Computed values

According to DD-RSH-CAM, the point defect P_Ga in GaSb-I has a lowest stable defect charge state of 0.00 e. At the r2SCAN with HSE06 band edges level, the point defect Fe_i in HfZrO4 (P-1, no. 2) (an ordered alloy) (remark: a lower state may be missing; a charge may not be stable; the carriers may be the host's own; a further charge may be stable) shows a lowest stable defect charge state of -2 e. According to r2SCAN+rVV10 with HSE06 band edges, the point defect Au_Sn in alpha-SnO (P4/nmm, no. 129) (remark: a charge may not be stable; this method missed its lab check) has a lowest stable defect charge state of -2 e. At the hybrid DFT (HSE06) level, the point defect Ru_W in 2H-WS2 (P6_3/mmc, no. 194) (remark: a lower state may be missing) shows a lowest stable defect charge state of -1 e. According to hybrid DFT (HSE06), the point defect O_P in In4AsP3 (P-43m, no. 215) (an ordered alloy) (remark: a charge may not be stable; this method missed its lab check) has a lowest stable defect charge state of -1 e. At the DD-RSH-CAM level, F on S's site in 2H-MoS2 (P63/mmc) (remark: a charge may not be stable; this method missed its lab check) shows a lowest stable defect charge state of -1 e. According to r2SCAN with HSE06 band edges, La on Si's site in 3C-SiC (F-43m) (remark: a further charge may be stable; this method missed its lab check) has a lowest stable defect charge state of -1 e. According to DD-RSH-CAM, the point defect O_Ge in diamond-cubic Ge (Fd-3m, no. 227) (remark: a charge may not be stable; a further charge may be stable; this method missed its lab check) has a lowest stable defect charge state of -2 e. At the hybrid DFT (HSE06) level, In on Hf's site in monoclinic HfO2 (P21/c) (remark: not checked against measurements) shows a lowest stable defect charge state of -1 e. According to DD-RSH-CAM, the point defect Hf_Zr in ZrO2 (P4_2/nmc, no. 137) has a lowest stable defect charge state of 0.00 e. At the DD-RSH-CAM level, the point defect Ta_Al in YAl3N4 (Cm, no. 8) (an ordered alloy, on the 2a site with 4 N neighbours at a mean 1.95 Å) (remark: a charge may not be stable) shows a lowest stable defect charge state of -1 e. At the hybrid DFT (HSE06) level, Si on Ti's site in tetragonal BaTiO3 (P4mm) (remark: the perfect host is probably unstable at 0 K) shows a lowest stable defect charge state of 0.00 e. According to r2SCAN with HSE06 band edges, the point defect W_i in CuAu-ordered GaAlAs2 (an ordered alloy) (remark: a lower state may be missing) has a lowest stable defect charge state of 0.00 e. According to r2SCAN with HSE06 band edges, the point defect Cl_i in ScAl7N8 (Cm, no. 8) (an ordered alloy) (remark: a lower state may be missing) has a lowest stable defect charge state of -1 e.